Simulation summary

- Pt2SeBr2 in I-4m2, tetragonal: r2SCAN+D4 density 8.49 g/cc, energy above the convex hull of competing phases -4 meV atom⁻¹
- TlNa3Cl4 in Pm-3m, cubic: r2SCAN+rVV10 density 3.36 g/cc, energy above the convex hull of competing phases 94 meV atom⁻¹, cohesive energy 3.20 eV per atom
- ZrCeBa2O6 in C2/m, monoclinic: r²SCAN density 6.25 g/cc, energy above the convex hull of competing phases 12 meV atom⁻¹, cohesive energy 6.58 eV per atom
- β-tin-type InSb in I-4m2: r²SCAN density 7.12 g/cc, energy above the convex hull of competing phases 212 meV atom⁻¹, cohesive energy 2.51 eV per atom, density of states at the Fermi level 0.38 per eV per atom [measured: InSb (F-43m): cohesive energy = 523 kJ/mol (enthalpy of atomization); InSb (cubic -43m, F-43m): density = 5770 kg/m³]
- IrCd2Na3O6 in C2/m, monoclinic: GGA-PBE density 6.24 g/cc, energy above the convex hull of competing phases -69 meV atom⁻¹, cohesive energy 3.76 eV per atom, density of states at the Fermi level 0.13 per eV per atom
- AuKTe2 in C2/m, monoclinic: rev-vdW-DF2 density 5.97 g/cc, energy above the convex hull of competing phases 101 meV atom⁻¹
- OsRbO4 in I41/a, tetragonal: r²SCAN density 4.97 g/cc, cohesive energy 4.77 eV per atom
- Co3Se2 in P42/nnm, tetragonal: r²SCAN density 6.84 g/cc, energy above the convex hull of competing phases 351 meV atom⁻¹, cohesive energy 3.74 eV per atom, density of states at the Fermi level 0.39 per eV per atom
- Mn2CrCl6 in Pnnm: r2SCAN+U density 3.02 g/cc
- IrMoTi6 in Pmmn, orthorhombic: r²SCAN density 7.39 g/cc, cohesive energy 5.46 eV per atom, density of states at the Fermi level 1.16 per eV per atom
- SnY2Rb2Se5 in P21/m, monoclinic: r2SCAN+rVV10 density 4.38 g/cc, energy above the convex hull of competing phases 46 meV atom⁻¹, cohesive energy 4.42 eV per atom
- HgCu2S2 in C2/m, monoclinic: r2SCAN+rVV10 density 6.58 g/cc, energy above the convex hull of competing phases 57 meV atom⁻¹, cohesive energy 3.22 eV per atom
- CuCsBr2 in C2/c, monoclinic: r2SCAN+rVV10 density 4.63 g/cc, energy above the convex hull of competing phases 13 meV atom⁻¹, cohesive energy 3.17 eV per atom
- Re3Be2Si4 in Fddd: r²SCAN density 10.49 g/cc, cohesive energy 5.80 eV per atom, density of states at the Fermi level 0.60 per eV per atom
- LuAgAl in P-62m: r²SCAN density 8.50 g/cc, cohesive energy 3.96 eV per atom, density of states at the Fermi level 0.47 per eV per atom
- Ir9Ca2B6 in R-3m, rhombohedral: r²SCAN density 13.25 g/cc, cohesive energy 6.72 eV per atom, density of states at the Fermi level 0.28 per eV per atom
- Zn2Sr in Cmcm, orthorhombic, no spin: r²SCAN density 4.54 g/cc, cohesive energy 1.60 eV per atom, density of states at the Fermi level 0.58 per eV per atom
- LiCeMg in P63/mmc: GGA-PBE density 3.84 g/cc, energy above the convex hull of competing phases 113 meV atom⁻¹, cohesive energy 2.42 eV per atom, density of states at the Fermi level 2.16 per eV per atom
- ReCrLa2N6 in Fm-3m, cubic: r²SCAN density 8.49 g/cc, energy above the convex hull of competing phases 188 meV atom⁻¹, cohesive energy 5.61 eV per atom, density of states at the Fermi level 0.43 per eV per atom
- VOF2·H2O in Pc, monoclinic: r2SCAN+rVV10 density 3.04 g/cc, energy above the convex hull of competing phases 14 meV atom⁻¹, cohesive energy 4.63 eV per atom
- hexagonal AlYO3 in P63/mmc, hexagonal: r²SCAN density 4.63 g/cc, energy above the convex hull of competing phases 113 meV atom⁻¹, cohesive energy 6.77 eV per atom [measured: AlYO3 (perovskite, Pnma): density = 5.35 g/cm³ (from unit-cell volume)]
- RbKLiAlF6 in F-43m: GGA-PBE density 3.39 g/cc, cohesive energy 4.53 eV per atom
- Ta2PbRb2O7 in Fmm2, orthorhombic: r²SCAN density 7.73 g/cc, cohesive energy 5.94 eV per atom
- Cs3CoO5 in Immm, orthorhombic: r2SCAN+U density 4.18 g/cc, energy above the convex hull of competing phases 218 meV atom⁻¹
- MnPbTeO6 in P312, trigonal: r²SCAN density 6.59 g/cc, energy above the convex hull of competing phases -51 meV atom⁻¹, cohesive energy 4.33 eV per atom [measured: MnPbTeO6 (kuranakhite, orthorhombic): density = 6.72 g/cm³]
- Ir5Ta2Ti in P4/mmm, tetragonal: GGA-PBE density 18.53 g/cc, energy above the convex hull of competing phases 74 meV atom⁻¹, cohesive energy 7.91 eV per atom, density of states at the Fermi level 0.86 per eV per atom
- LiRbSi2O5 in Pca21, orthorhombic: r²SCAN density 3.11 g/cc, energy above the convex hull of competing phases -21 meV atom⁻¹, cohesive energy 5.68 eV per atom
- Ni2SeBr2 in P-3m1, trigonal: r2SCAN+rVV10 density 5.84 g/cc, cohesive energy 3.64 eV per atom
- CoPaAs2 in P4/nmm, tetragonal: r²SCAN density 10.11 g/cc, energy above the convex hull of competing phases 18 meV atom⁻¹, cohesive energy 5.03 eV per atom, density of states at the Fermi level 0.37 per eV per atom
- ZnCdK4S4 in I222, orthorhombic: r2SCAN+rVV10 density 2.84 g/cc, energy above the convex hull of competing phases 6 meV atom⁻¹, cohesive energy 3.12 eV per atom
- SrAlSbTe4 in P21/c: r²SCAN density 5.04 g/cc, energy above the convex hull of competing phases 29 meV atom⁻¹, cohesive energy 3.25 eV per atom
- Ca4Ru8B7 in Pm, no spin: r²SCAN density 6.68 g/cc, cohesive energy 5.67 eV per atom, density of states at the Fermi level 0.39 per eV per atom